- P-6m2 NbN(10-10)/I4/mmm WSi2(001) junction: r2SCAN+rVV10 work of separation 2.21 J/m², shortest distance across 1.85 Å, contact potential 1.02 eV
- P-3m1 HfS2(0001)/6H SiC(0001)B junction: r2SCAN+rVV10 work of separation 0.79 J/m², shortest distance across 2.21 Å, interface dipole 0.19 eV
- R3m GeTe(11-20)/Fm-3m MgO(100) junction: r2SCAN+rVV10 work of separation 0.36 J/m², shortest distance across 3.20 Å, interface dipole 0.14 eV
- Pnma Ni2Si(101) on P-3m1 CaMg2N2(10-11): r2SCAN+rVV10 (remark: this method failed a lab check: work of separation) work of separation 1.78 J/m²